- costibite CoSbS (Pmn21): r²SCAN S-p fraction of N(E_F) 17 %